{"compound": "RuNi3Si4", "space_group": "Pm, #6", "method": "GGA-PBE", "shortest Si nearest-neighbour distance [Å]": 2.299, "distance from silicon to the furthest atom in its first coordination sphere [Å]": 2.637}
{"compound": "Ge3Si3N8", "space_group": "Cc", "method": "GGA-PBEsol", "shortest Si nearest-neighbour distance [Å]": 1.737, "distance from silicon to the furthest atom in its first coordination sphere [Å]": 1.784}
{"compound": "Pt4SiGe3", "space_group": "Pm, #6", "method": "GGA-PBEsol", "shortest Si nearest-neighbour distance [Å]": 2.401, "distance from silicon to the furthest atom in its first coordination sphere [Å]": 2.619}